Task: estimate the r2SCAN+U result for CaCrF6 (space group Fm-3m).
Answer: other spins edge below the valence band top 1.46 eV and other spins edge above the conduction band bottom 1.51 eV

Task: estimate the r²SCAN result for NbBiEu<sub>2</sub>O<sub>6</sub> (space group C2/m).
Answer: other spins edge below the valence band top 2.33 eV and other spins edge above the conduction band bottom 0.04 eV

Q: What does r2SCAN+U give for BaZnFe6O11 (space group R-3m)?
A: The other spins edge below the valence band top is 0.50 eV and the other spins edge above the conduction band bottom is 0.43 eV.

Task: estimate the r2SCAN+U result for V2O3F (space group C2).
Answer: other spins edge below the valence band top 1.81 eV and other spins edge above the conduction band bottom 1.17 eV

Q: What does r2SCAN+rVV10 give for Cs2Ac2PaSe6 (space group C2/m)?
A: The other spins edge below the valence band top is 1.79 eV and the other spins edge above the conduction band bottom is 0.14 eV.

Q: What does r²SCAN give for Be<sub>3</sub>EuO<sub>4</sub> (space group P-62c)?
A: The other spins edge below the valence band top is 3.93 eV and the other spins edge above the conduction band bottom is 0.17 eV.

Task: estimate the r2SCAN+U result for UMgCsBr<sub>6</sub> (space group P-31c).
Answer: other spins edge below the valence band top 2.47 eV and other spins edge above the conduction band bottom 0.23 eV

Q: What does r2SCAN+rVV10 give for C<sub>6</sub>H<sub>10</sub>Cl<sub>2</sub>CuN<sub>14</sub> (space group P2<sub>1</sub>/c)?
A: The other spins edge below the valence band top is 0.33 eV and the other spins edge above the conduction band bottom is 2.02 eV.

Q: What does r2SCAN+U give for K2LiVF6 (space group Fm-3m)?
A: The other spins edge below the valence band top is 3.34 eV and the other spins edge above the conduction band bottom is 1.24 eV.

Task: estimate the r2SCAN+U result for NpGaCs<sub>2</sub>Br<sub>6</sub> (space group C2/m).
Answer: other spins edge below the valence band top 0.64 eV and other spins edge above the conduction band bottom 0.69 eV

Task: estimate the r2SCAN+U result for CoMg<sub>30</sub>CaO<sub>32</sub> (space group P4/mmm).
Answer: other spins edge below the valence band top 0.02 eV and other spins edge above the conduction band bottom 1.15 eV

Task: estimate the r2SCAN+U+rVV10 result for VOBr<sub>2</sub> (vanadium(IV) oxybromide) (space group Immm).
Answer: other spins edge below the valence band top 0.09 eV and other spins edge above the conduction band bottom 1.17 eV

Task: estimate the r2SCAN+U result for CrLiGe<sub>2</sub>O<sub>6</sub> (space group C2/c).
Answer: other spins edge below the valence band top 1.08 eV and other spins edge above the conduction band bottom 0.42 eV

Task: estimate the r2SCAN+rVV10 result for Cs2EuCl4 (space group I4/mmm).
Answer: other spins edge below the valence band top 4.55 eV and other spins edge above the conduction band bottom 0.05 eV

Task: estimate the r²SCAN result for CuInCr4Se8 (space group F-43m).
Answer: other spins edge below the valence band top 0.06 eV and other spins edge above the conduction band bottom 0.47 eV

Task: estimate the r2SCAN+U result for UPaO<sub>4</sub> (space group I4<sub>1</sub>/amd).
Answer: other spins edge below the valence band top 3.75 eV and other spins edge above the conduction band bottom 0.19 eV

Task: estimate the r2SCAN+U result for Sr2PuRuO6 (space group P21/c).
Answer: other spins edge below the valence band top 0.55 eV and other spins edge above the conduction band bottom 1.81 eV

Q: What does r²SCAN give for CeNaS<sub>2</sub> (space group R-3m)?
A: The other spins edge below the valence band top is 2.05 eV and the other spins edge above the conduction band bottom is 0.20 eV.

Task: estimate the r2SCAN+rVV10 result for C<sub>9</sub>H<sub>13</sub>ClCuN<sub>2</sub>O<sub>3</sub> (space group P2<sub>1</sub>).
Answer: other spins edge below the valence band top 0.26 eV and other spins edge above the conduction band bottom 1.29 eV

Q: What does r²SCAN give for V<sub>2</sub>AmCaO<sub>8</sub> (space group I-4m2)?
A: The other spins edge below the valence band top is 0.50 eV and the other spins edge above the conduction band bottom is 1.95 eV.

Task: estimate the r2SCAN+rVV10 result for PuI<sub>3</sub> (plutonium(III) iodide) (space group Cmcm).
Answer: other spins edge below the valence band top 0.28 eV and other spins edge above the conduction band bottom 1.76 eV

Q: What does r²SCAN give for V<sub>2</sub>Cu<sub>5</sub>O<sub>10</sub> (space group P2<sub>1</sub>/c)?
A: The other spins edge below the valence band top is 0.20 eV and the other spins edge above the conduction band bottom is 0.28 eV.

Task: estimate the r2SCAN+U+rVV10 result for Co2NpCl8 (space group C2/c).
Answer: other spins edge below the valence band top 0.14 eV and other spins edge above the conduction band bottom 0.97 eV

Task: estimate the r2SCAN+U result for VGaF<sub>4</sub> (space group C2/c).
Answer: other spins edge below the valence band top 0.02 eV and other spins edge above the conduction band bottom 1.31 eV

Task: estimate the r2SCAN+U result for Ba5Mn3O12F (space group P63/m).
Answer: other spins edge below the valence band top 0.03 eV and other spins edge above the conduction band bottom 0.06 eV

Q: What does r2SCAN+U give for FePm<sub>3</sub>O<sub>6</sub> (space group Cmc2<sub>1</sub>)?
A: The other spins edge below the valence band top is 0.24 eV and the other spins edge above the conduction band bottom is 1.25 eV.

Q: What does r2SCAN+U give for TiNpBaO<sub>6</sub> (space group P-31c)?
A: The other spins edge below the valence band top is 0.31 eV and the other spins edge above the conduction band bottom is 0.23 eV.

Task: estimate the r²SCAN result for Ce<sub>5</sub>LiS<sub>8</sub> (space group I-4).
Answer: other spins edge below the valence band top 1.44 eV and other spins edge above the conduction band bottom 0.17 eV

Q: What does r²SCAN give for NpY<sub>2</sub>Li<sub>3</sub>Se<sub>6</sub> (space group C2/m)?
A: The other spins edge below the valence band top is 1.09 eV and the other spins edge above the conduction band bottom is 0.20 eV.

Q: What does r2SCAN+rVV10 give for Co(ClO4)2 (space group R-3)?
A: The other spins edge below the valence band top is 0.72 eV and the other spins edge above the conduction band bottom is 2.90 eV.

Task: estimate the r2SCAN+U result for Ce(HCO<sub>2</sub>)<sub>3</sub> (cerium triformate) (space group R3m).
Answer: other spins edge below the valence band top 2.12 eV and other spins edge above the conduction band bottom 0.63 eV

Q: What does r2SCAN+U give for Y4CoCr3O12 (space group P-1)?
A: The other spins edge below the valence band top is 0.05 eV and the other spins edge above the conduction band bottom is 0.17 eV.